Calculated properties

bcc W(100) roughened by 0.5 monolayer of its own atoms on random lattice sites, mean over 2 configurations, 161 Å² surface unit cell; PBEsol + Boltzmann transport (remark: the same calculation in r2SCAN missed its lab check; the bare face reconstructs in this cell); fraction of drift momentum lost in surface scattering, 1 - p (0 if specular): 0.815; (ρ − ρ_bulk)·d per surface of a thick film: 14.11 μΩ cm nm
Al-terminated CsCl-type NiAl(100) with 3.8 Cl atoms per nm², deposited at random and annealed, mean over 2 configurations, 131 Å² surface unit cell; PBEsol + Boltzmann transport (remark: the same calculation in r2SCAN missed its lab check on pure metals); fraction of drift momentum lost in surface scattering, 1 - p (0 if specular): 0.286; (ρ − ρ_bulk)·d per surface of a thick film: 3.28 μΩ cm nm
single Ru atom adsorbed on the fcc Ir(100) surface in each periodic cell, surface cell area 118 Å²; PBEsol + Boltzmann transport (remark: the same calculation in r2SCAN missed its lab check); fraction of drift momentum lost in surface scattering, 1 - p (0 if specular): 0.539; (ρ − ρ_bulk)·d per surface of a thick film: 3.96 μΩ cm nm; diffuse-scattering cross-section of a single defect: 32.7 Å²; Δ(ρd) at 1 defect/nm², relative to the clean surface: 2.40 μΩ cm nm
hcp Ru(0001) roughened by a compact island of about half a monolayer of its own atoms, surface cell area 101 Å²; r²SCAN + Boltzmann transport (remark: this method missed its lab check); fraction of drift momentum lost in surface scattering, 1 - p (0 if specular): 0.713; (ρ − ρ_bulk)·d per surface of a thick film: 5.10 μΩ cm nm